DFT results

crystal, symmetry, method, result
Ba2MnTiO6, R-3m, r²SCAN+U, bulk modulus 140 GPa
RbCuThSe3, Cmcm, r²SCAN+rVV10 shifted to the HSE06 gap, refractive index at long wavelengths 2.41; electronic permittivity 5.80; refractive index at 589 nm 2.58; birefringence at long wavelengths 0.222; birefringence at 589 nm 0.295; onset of direct absorption at 1 per μm 2.99 eV
Sr8RhSi2O14, C2, r²SCAN shifted to the HSE06 gap, refractive index at 589 nm (at 15° from c) 1.86; refractive index at 589 nm (at 35° from a) 1.94; refractive index at 589 nm (along b) 1.99
TlSeS2, P1, r²SCAN+rVV10 shifted to the HSE06 gap, refractive index at long wavelengths 2.74; electronic permittivity 7.53; refractive index at 589 nm 3.58; birefringence at long wavelengths 0.255; birefringence at 589 nm 1.078; onset of direct absorption at 1 per μm 1.95 eV